1. CH₃OH(a) → CH₃(a) + OH(a) on Ir(211) precovered with 9.1 × 10¹⁴ CO/cm², slab area 1.09 × 10⁻¹⁴ cm² per cell: harmonic transition-state theory on RPBE//rev-vdW-DF2 (remark: only an estimate, as no saddle converged; the reactant is unbound in this method, so this means little) log10 of the forward rate constant in s⁻¹ (200 °C) -8.3, log10 of the forward rate constant in s⁻¹ (300 °C) -4.8, log10 of the forward rate constant in s⁻¹ (400 °C) -2.3
2. the reaction Rh(hfac)(CO)2* → Rh(hfac)(CO)* + CO* on Rh(111) precovered with 2.5 CH3 per nm², 1.57 nm² cell, hfac: hexafluoroacetylacetonate: harmonic transition-state theory on r²SCAN+rVV10//rev-vdW-DF2 (remark: the same calculation in rev-vdW-DF2 missed its lab check on clean surfaces' barriers; the search may have missed a lower arrangement of the layer; the slab's lower magnetic state isn't used; may be too fast, as any rise to the separated fragments isn't counted) log10 of the forward rate constant in s⁻¹ (200 °C) 6.7, log10 of the forward rate constant in s⁻¹ (300 °C) 7.9, log10 of the forward rate constant in s⁻¹ (400 °C) 8.7, log10 of the reaction probability per collision from the gas (300 °C, if the layer doesn't block it) 0.0